Formula	Symmetry	Method	Modulus of rigidity (G) [GPa]	Elastic modulus (E) [GPa]
CsK4NaIn2NHS5	P1	r2SCAN+rVV10	9	24